Within PBEsol, Ir4SbAs3Te4 [P1] is found to have a formation energy referenced to the Pca21 phases of IrAsTe and IrSbTe of 18.28 meV/atom.